Computed values

With r2SCAN meta-GGA, we obtain for FeLaNaO4 in I4mm, #107 a magnetic ordering temperature in the mean-field approximation of 724 K and a ΘCW of 723 K.
With r²SCAN+rVV10, we obtain for IrAg2NaBr8 in P-1, #2 a principal EFG component Vzz at the Ag site of -4.32 ×10²¹ V/m².
Calculations on AlNi8Fe2 in C2/m, #12 with r²SCAN with spin–orbit coupling yield an iron orbital moment m_orb for the [1 0 −0.81] spin direction of 0.055 μ_B and a μ_orb of Fe (spins ∥ b) of 0.052 μ_B.
Calculations on AuCo6Y12 in Im-3, #204 with r2SCAN meta-GGA yield a principal EFG component Vzz at the Au site of 0.00 ×10²¹ V/m².
With r²SCAN+U, we obtain for EuBe13 in Fm-3c a Curie temperature of 25 K, a magnetic ordering temperature in the mean-field approximation of 28 K, a ΘCW of 28 K and a spin-wave bandwidth of 3.4 meV.
With r2SCAN meta-GGA, we obtain for aluminate sodalite Al6Ca4O12S (for T = 300 K) an ω at 50% κph accumulation of 55 1/cm and an ω at 90% κph accumulation of 289 1/cm.
With r²SCAN with HSE06 band edges, we obtain for Ti on Zr's site in Ba2ZrTiO6 in Fm-3m (in the growth that favours it most) (remark: further charges may be stable) a defect formation energy E^f for a mid-gap Fermi level of 0.24 eV.
Calculations on Fe2P in P-62m with r²SCAN with spin–orbit coupling yield a magnetocrystalline anisotropy constant of 1.26 MJ/m³, an anisotropy energy E_ani of 0.13 meV per magnetic atom, a μ₀H_K of 2.8 T, a κ (magnetic hardness) of 1.13 and an upper bound on (BH)_max of 247 kJ/m³. In the lab, it shows a magnetic anisotropy constant of 2.3 MJ/m³ (hexagonal, 4.2 K).